Formula & Symmetry & Case & Theory & Density of states N(E) averaged over approximately E$_{F}$ ± 0.2 eV [states/eV per atom] & Mean magnitude of the group velocity on the Fermi surface [10⁵ m/s] \\
\hline
Ru$_{2}$CuAl & Pmmm, orthorhombic & on the lattice of Pt2CuAl & LAK & 1.400 & 3.006 \\